DFT results

With r2SCAN, we obtain for monoclinic ZnCdHg4S2Se4 in Cm, #8 an energy of mixing from CdHg2SSe2 and ZnHg2SSe2 in the Cmc21 structure of 2.497 meV/atom.